DFT results

- Ca2IrRhGa (C2): PBEsol+DMFT largest local d moment surviving at long times in the paramagnet 0.034 μ_B, largest instantaneous d-shell magnetic moment 1.061 μ_B, quasiparticle mass enhancement 1/Z 1.036
- hexagonal Fe3Ge, (10-10) surface, 4.4 Å thick film: PBEsol+DMFT largest local d moment surviving at long times in the paramagnet 1.990 μ_B, largest instantaneous d-shell magnetic moment 2.443 μ_B